Simulation summary

* Ge diffusion along the Σ9 (221)[1-10] symmetric tilt grain boundary in fcc Al: r²SCAN (remark: this method missed its lab check) energy of substitutional Ge relative to the lowest-energy Ge configuration there 0.00 eV, energy of the Ge_Al–v_Al pair above the most favourable Ge configuration there 0.36 eV, ΔE of the Ge interstitial or interstitialcy vs. the most stable Ge configuration there 0.52 eV